Computed values

Within LAK ΔSCF on r2SCAN geometries, a Zn atom (with a share of the trapped electrons; neighbours O at 2.02, 2.04 and 2.19 Å; nearest metal Ga at 2.64 Å; 1.73 Å from the defect) at an O vacancy (charge 0; the missing O was bonded to 1 In, 2 Ga and 1 Zn; nearest metals Ga at 1.5 Å, Zn at 1.7 Å, Ga at 2.4 Å, In at 2.5 Å and In at 3.5 Å) in a-InGaZnO4 (cooling rate 270 K/ps) (remark: not checked against measurements; a learned potential made the glass) is found to have a core-level Zn 2p binding-energy shift (relative to its element's mean in the defect-free film) of 0.04 eV.